Computed values

crystal; space group; case; functional; remark; isotropic ⁶⁷Zn hyperfine coupling a [MHz]; axial ⁶⁷Zn hyperfine coupling b (A∥ = a + 2b) [MHz]
wurtzite ZnO; P63mc; Na on Zn's site next to S on O's site, charge 0, spin 1/2, about C3v symmetry, nucleus: Zn with 3 O at 1.93 to 1.96 Å and 1 S at 2.28 Å, 2.28 Å from the atom with the most spin, mean of 3 alike; DD-PBE0 on HSE06 geometries; "this charge is never the stable one; the isotropic part lacks core polarization"; -12.4; -1.39